DFT results

transition-state theory on optB88-vdW//r²SCAN+rVV10 (no better than guessing on published processes) gives the initial uptake of SiCl4 with no inhibitor on Cl-passivated Si(100)-2×1 surface (one Cl per dimer atom) relative to amorphous SiO2 with 4.1 OH groups per nm² (gas-phase precursor at a pressure of 10 Pa) (remark: r2SCAN+rVV10 missed its lab check on sticking probabilities; first steps on ideal surfaces, not a film's selectivity; one patch of a glass that a learned potential made; the limits are for a further step that takes 1 s or no time; the reference surface relaxed to a lower form; the slab has a lower form; this approach missed its lab check on selectivity) a lower limit of log₁₀[r_uptake(Cl-terminated Si)/r_uptake(SiO2)] at 400 °C of -21.2, a lower limit of log₁₀[r_uptake(Cl-terminated Si)/r_uptake(SiO2)] at 500 °C of -20.0, a lower limit of log₁₀[r_uptake(Cl-terminated Si)/r_uptake(SiO2)] at 600 °C of -19.1, a log₁₀ of the Cl-terminated Si to SiO2 uptake-rate ratio at 400 °C (upper limit) of -19.5, a log₁₀ of the Cl-terminated Si to SiO2 uptake-rate ratio at 500 °C (upper limit) of -16.9 and a log₁₀ of the Cl-terminated Si to SiO2 uptake-rate ratio at 600 °C (upper limit) of -14.8.